Al<sub>3</sub>Au<sub>4</sub>Sn [Pmm2] by r²SCAN → Au 5d PDOS per atom integrated over occupied states 9.6, DOS-weighted average of E − E<sub>F</sub> over occupied Au 5d states -5.58 eV, Al 3p PDOS per atom integrated over occupied states 2.2, DOS-weighted average of E − E<sub>F</sub> over occupied Al 3p states -4.30 eV, Sn 5s PDOS per atom integrated over occupied states 1.6, DOS-weighted average of E − E<sub>F</sub> over occupied Sn 5s states -7.35 eV
GaNi<sub>4</sub>Yb [Cmmm] by r²SCAN → Yb 5d PDOS per atom integrated over occupied states 2.2, DOS-weighted average of E − E<sub>F</sub> over occupied Yb 5d states -3.31 eV, Yb 4f PDOS per atom integrated over occupied states 13.5, DOS-weighted average of E − E<sub>F</sub> over occupied Yb 4f states -0.93 eV, Ni 3d PDOS per atom integrated over occupied states 8.9, DOS-weighted average of E − E<sub>F</sub> over occupied Ni 3d states -1.80 eV
AgLaNiSi<sub>2</sub> [P4/nmm] by r²SCAN → La 5d PDOS per atom integrated over occupied states 2.4, DOS-weighted average of E − E<sub>F</sub> over occupied La 5d states -2.77 eV, La 4f PDOS per atom integrated over occupied states 0.2, DOS-weighted average of E − E<sub>F</sub> over occupied La 4f states -1.97 eV, Ni 3d PDOS per atom integrated over occupied states 8.8, DOS-weighted average of E − E<sub>F</sub> over occupied Ni 3d states -2.40 eV
CuIn<sub>3</sub>Sc<sub>3</sub>Si<sub>2</sub> [P-62m] by r²SCAN → Sc 3d PDOS per atom integrated over occupied states 1.9, DOS-weighted average of E − E<sub>F</sub> over occupied Sc 3d states -2.00 eV, Cu 3d PDOS per atom integrated over occupied states 9.7, DOS-weighted average of E − E<sub>F</sub> over occupied Cu 3d states -3.81 eV, In 5s PDOS per atom integrated over occupied states 1.1, DOS-weighted average of E − E<sub>F</sub> over occupied In 5s states -6.64 eV
Ag<sub>5</sub>Au<sub>6</sub>In [Immm] by r²SCAN → Ag 4d PDOS per atom integrated over occupied states 9.9, DOS-weighted average of E − E<sub>F</sub> over occupied Ag 4d states -4.70 eV, Au 5d PDOS per atom integrated over occupied states 9.8, DOS-weighted average of E − E<sub>F</sub> over occupied Au 5d states -4.48 eV, In 5s PDOS per atom integrated over occupied states 1.4, DOS-weighted average of E − E<sub>F</sub> over occupied In 5s states -6.16 eV
CaMg<sub>4</sub>Pd [Pmma] by r²SCAN → Pd 4d PDOS per atom integrated over occupied states 9.7, DOS-weighted average of E − E<sub>F</sub> over occupied Pd 4d states -3.34 eV
Au<sub>4</sub>Ti<sub>11</sub>Zn<sub>9</sub> [Cmmm] by r²SCAN → Ti 3d PDOS per atom integrated over occupied states 3.1, DOS-weighted average of E − E<sub>F</sub> over occupied Ti 3d states -1.60 eV, Au 5d PDOS per atom integrated over occupied states 9.6, DOS-weighted average of E − E<sub>F</sub> over occupied Au 5d states -5.49 eV, Zn 3d PDOS per atom integrated over occupied states 9.9, DOS-weighted average of E − E<sub>F</sub> over occupied Zn 3d states -7.36 eV
MnNiTe<sub>2</sub> [P2<sub>1</sub>/c] by r²SCAN+rVV10 → Ni 3d PDOS per atom integrated over occupied states 8.9, DOS-weighted average of E − E<sub>F</sub> over occupied Ni 3d states -2.00 eV, Mn 3d PDOS per atom integrated over occupied states 5.6, DOS-weighted average of E − E<sub>F</sub> over occupied Mn 3d states -3.25 eV, Te 5s PDOS per atom integrated over occupied states 1.9, DOS-weighted average of E − E<sub>F</sub> over occupied Te 5s states -11.69 eV
C<sub>2</sub>H<sub>9</sub>N<sub>4</sub>O<sub>4</sub>P [Cc] by r²SCAN+rVV10 → C 2p PDOS per atom integrated over occupied states 1.8, occupied C 2p band center relative to the valence band maximum -6.01 eV, H 1s PDOS per atom integrated over occupied states 0.5, occupied H 1s band center relative to the valence band maximum -6.81 eV, P 3p PDOS per atom integrated over occupied states 1.5, occupied P 3p band center relative to the valence band maximum -5.17 eV
AlPt<sub>6</sub>Sc<sub>5</sub> [Immm] by r²SCAN → Sc 3d PDOS per atom integrated over occupied states 1.8, DOS-weighted average of E − E<sub>F</sub> over occupied Sc 3d states -3.16 eV, Pt 5d PDOS per atom integrated over occupied states 9.0, DOS-weighted average of E − E<sub>F</sub> over occupied Pt 5d states -3.85 eV, Al 3p PDOS per atom integrated over occupied states 2.4, DOS-weighted average of E − E<sub>F</sub> over occupied Al 3p states -4.12 eV
GeIrLu [Pnma] by r²SCAN → Lu 5d PDOS per atom integrated over occupied states 2.2, DOS-weighted average of E − E<sub>F</sub> over occupied Lu 5d states -3.09 eV, Lu 4f PDOS per atom integrated over occupied states 14, DOS-weighted average of E − E<sub>F</sub> over occupied Lu 4f states -4.72 eV, Ir 5d PDOS per atom integrated over occupied states 8.0, DOS-weighted average of E − E<sub>F</sub> over occupied Ir 5d states -3.04 eV
F<sub>3</sub>O<sub>2</sub>V<sub>2</sub> [P-1] by r²SCAN+U → V 3d PDOS per atom integrated over occupied states 2.9, occupied V 3d band center relative to the valence band maximum -3.25 eV, O 2p PDOS per atom integrated over occupied states 4.9, occupied O 2p band center relative to the valence band maximum -4.37 eV, F 2p PDOS per atom integrated over occupied states 5.6, occupied F 2p band center relative to the valence band maximum -5.11 eV
Co<sub>4</sub>InTi<sub>3</sub> [P4/mmm] by r²SCAN → In 5p PDOS per atom integrated over occupied states 2.8, DOS-weighted average of E − E<sub>F</sub> over occupied In 5p states -3.38 eV
Br<sub>8</sub>Ga<sub>2</sub>Zn [C2/m] by r²SCAN+rVV10 → Zn 3d PDOS per atom integrated over occupied states 10, occupied Zn 3d band center relative to the valence band maximum -5.74 eV, Ga 4s PDOS per atom integrated over occupied states 1.0, occupied Ga 4s band center relative to the valence band maximum -7.18 eV, Ga 4p PDOS per atom integrated over occupied states 1.6, Br 4p PDOS per atom integrated over occupied states 5.3
BCY<sub>2</sub> [C2/m] by r²SCAN+rVV10 → Y 4d PDOS per atom integrated over occupied states 1.9, DOS-weighted average of E − E<sub>F</sub> over occupied Y 4d states -2.27 eV, B 2p PDOS per atom integrated over occupied states 2.5, C 2p PDOS per atom integrated over occupied states 3.3, DOS-weighted average of E − E<sub>F</sub> over occupied C 2p states -3.39 eV
Ca<sub>3</sub>Ge<sub>2</sub>PdSn<sub>3</sub> [P-62m] by r²SCAN → Ge 4s PDOS per atom integrated over occupied states 1.6, DOS-weighted average of E − E<sub>F</sub> over occupied Ge 4s states -8.40 eV, Ge 4p PDOS per atom integrated over occupied states 3.4, DOS-weighted average of E − E<sub>F</sub> over occupied Ge 4p states -2.51 eV
Al<sub>3</sub>Au<sub>4</sub>Ca<sub>2</sub>Cu [P-4m2] by r²SCAN → Cu 3d PDOS per atom integrated over occupied states 9.8, DOS-weighted average of E − E<sub>F</sub> over occupied Cu 3d states -2.54 eV, Au 5d PDOS per atom integrated over occupied states 9.7, DOS-weighted average of E − E<sub>F</sub> over occupied Au 5d states -5.41 eV, Al 3p PDOS per atom integrated over occupied states 2.7, DOS-weighted average of E − E<sub>F</sub> over occupied Al 3p states -3.16 eV
In<sub>2</sub>Pd<sub>9</sub>Y [P4/mmm] by r²SCAN → In 5p PDOS per atom integrated over occupied states 1.8, DOS-weighted average of E − E<sub>F</sub> over occupied In 5p states -3.62 eV
C15H14BrN [Cc] by r²SCAN+rVV10 → C 2p PDOS per atom integrated over occupied states 2.8, occupied C 2p band center relative to the valence band maximum -4.85 eV, H 1s PDOS per atom integrated over occupied states 0.7, occupied H 1s band center relative to the valence band maximum -5.46 eV, N 2p PDOS per atom integrated over occupied states 3.5, occupied N 2p band center relative to the valence band maximum -3.60 eV
CuLa<sub>2</sub>Pt [P2<sub>1</sub>/m] by r²SCAN → Cu 3d PDOS per atom integrated over occupied states 9.7, DOS-weighted average of E − E<sub>F</sub> over occupied Cu 3d states -3.14 eV
SrAg2O4 [I41/a] by r²SCAN → Ag 4d PDOS per atom integrated over occupied states 9.0, occupied Ag 4d band center relative to the valence band maximum -4.01 eV, O 2p PDOS per atom integrated over occupied states 5.0, occupied O 2p band center relative to the valence band maximum -2.03 eV
IrZn [C2/m] by r²SCAN → Ir 5d PDOS per atom integrated over occupied states 8.3, DOS-weighted average of E − E<sub>F</sub> over occupied Ir 5d states -2.96 eV, Zn 3d PDOS per atom integrated over occupied states 10, DOS-weighted average of E − E<sub>F</sub> over occupied Zn 3d states -7.33 eV
Li4SrIn8 [I4/mmm] by r²SCAN → In 5s PDOS per atom integrated over occupied states 1.2, DOS-weighted average of E − E<sub>F</sub> over occupied In 5s states -5.31 eV, In 5p PDOS per atom integrated over occupied states 2.2, DOS-weighted average of E − E<sub>F</sub> over occupied In 5p states -2.79 eV
CoNiGe [Pnma] by r²SCAN → Ge 4p PDOS per atom integrated over occupied states 3.1, DOS-weighted average of E − E<sub>F</sub> over occupied Ge 4p states -4.73 eV